Simulation summary

Within r²SCAN, the L12 Al3Sc Σ5 (310)[001] symmetric tilt boundary with Cu replacing Al (1.89 solute atoms per nm²) is found to have a shortest Cu-Al distance of 2.54 Å, a shortest Cu-Sc distance of 3.08 Å and an expansion normal to the boundary, relative to the clean one of -0.10 Å.